crystal, symmetry, system, theory, result
trigonal S4SeTeTi3, P3m1, at p = 4 GPa, HSE06+D3(BJ), calculated band gap 0.00 eV
Ga6PAs5, C2, -, hybrid DFT (HSE06), volume 22.5 Å³/atom
rhombohedral Cr2MnSe6Sn, R3, in the unit cell of MnCr2GeSe6, DFT (PBEsol), density of states within about 0.2 eV of the Fermi level 0.490 states/eV per atom; spin polarisation near the Fermi level 8.53 %; largest spin moment on one atom 3.142 μB
monoclinic Ir8Ni3, C2/m, -, DFT (r2SCAN), shortest distance from Ir to its first shell of neighbours 2.633 Å; longest distance from Ir to its first shell of neighbours 2.725 Å